Simulation summary

With r2SCAN, we obtain for BiSn$_{2}$In$_{8}$ in C2/m, monoclinic a per-atom electron population of the occupied Sn(5p) states of 2.4, an occupied Sn 5p band centre relative to E$_{F}$ of -3.14 eV, a per-atom electron population of the occupied Bi(6s) states of 1.8, an occupied Bi 6s band centre relative to E$_{F}$ of -10.62 eV, a per-atom electron population of the occupied Bi(6p) states of 3.1 and an occupied Bi 6p band centre relative to E$_{F}$ of -2.42 eV.
Calculations on In$_{2}$Ag$_{2}$Mg$_{2}$La in R$\bar{3}$m, rhombohedral with r2SCAN yield a minimum Ag–In interatomic distance of 2.82 Å, a minimum Mg–Ag interatomic distance of 2.83 Å and a minimum La–In interatomic distance of 3.35 Å.
Calculations on MnMg$_{14}$Y in Amm2, orthorhombic with r2SCAN yield an EFG V$_{zz}$ (Y) of 3.23 ×10²¹ V/m², an asymmetry parameter of the electric field gradient at Y of 0.37, an EFG V$_{zz}$ (Mn) of -2.36 ×10²¹ V/m², an asymmetry parameter of the electric field gradient at Mn of 0.11, a magnitude of the Mn quadrupole coupling constant of 18.8 MHz and a position of the highest-frequency peak in the manganese NQR spectrum of 5.62 MHz.
With r2SCAN, we obtain for In$_{2}$Au$_{3}$Li$_{3}$ in R3m, rhombohedral a per-atom electron population of the occupied Au(5d) states of 9.7, an occupied Au 5d band centre relative to E$_{F}$ of -4.80 eV, a per-atom electron population of the occupied In(5s) states of 1.4, an occupied In 5s band centre relative to E$_{F}$ of -5.96 eV, a per-atom electron population of the occupied In(5p) states of 2.7 and an occupied In 5p band centre relative to E$_{F}$ of -3.03 eV.
With r2SCAN+U+rVV10, we obtain for V$_{2}$HgTlBr$_{8}$ in P1, triclinic a CBM effective mass of 2.20 mₑ.
With r2SCAN, we obtain for Ti2Co3Si in P63/mmc an average interband ε₂ between 800 and 2500 nm of 51.
With r2SCAN shifted to the HSE06 gap, we obtain for lithiowodginite (Ta$_{3}$LiO$_{8}$) a long-wavelength limit of the optical refractive index n$_{∞}$ of 2.12, an optical dielectric constant of 4.49, a refractive index at 589 nm of 2.17, a long-wavelength refractive-index anisotropy of 0.100, a birefringence Δn at 589 nm of 0.111 and an Abbe number of 31.
With r2SCAN, we obtain for CuRhLa in P$\bar{6}$m2, hexagonal a per-atom electron population of the occupied La(5d) states of 2.1, an occupied La 5d band centre relative to E$_{F}$ of -2.54 eV, a per-atom electron population of the occupied La(4f) states of 0.2, an occupied La 4f band centre relative to E$_{F}$ of -1.89 eV, a per-atom electron population of the occupied Rh(4d) states of 8.5 and an occupied Rh 4d band centre relative to E$_{F}$ of -2.10 eV.
With r2SCAN, we obtain for GaZn$_{2}$Cu$_{8}$ in C2/m, monoclinic a volume-normalized absorption cross section of a small nanosphere in water (400–700 nm) of 26 μm²/μm³ and a volume-normalized absorption cross section of a small nanosphere in water (700–1350 nm) of 0.71 μm²/μm³.
With r2SCAN+rVV10, we obtain for LiTlBr4 in I-4 a B/G ratio of 2.18, a longitudinal speed of sound of 2.01 km/s, a S-wave velocity V$_{S}$ of 1.07 km/s, an average sound speed v$_{avg}$ of 1.19 km/s, a θ$_{Debye}$ of 113 K and a glass limit of κ$_{lat}$ of 0.23 W/m·K.
Calculations on C$_{10}$H$_{12}$CoN$_{2}$O$_{6}$S in C2/c, monoclinic with r2SCAN+rVV10 yield a Bader volume averaged over N sites of 12.7 Å3, a Bader volume averaged over H sites of 4.6 Å3, a Bader volume averaged over Co sites of 9.3 Å3, a Bader volume averaged over C sites of 10.0 Å3, a Bader volume averaged over O sites of 16.6 Å3 and a Bader volume averaged over S sites of 3.7 Å3.
Calculations on Hf$_{4}$N$_{5}$ in I4/m, tetragonal with r2SCAN yield a spectral reflectance R(λ) at 450 nm of 30 %, a spectral reflectance R(λ) at 550 nm of 19 %, a spectral reflectance R(λ) at 633 nm of 14 % and a spectral reflectance R(λ) at 650 nm of 13 %.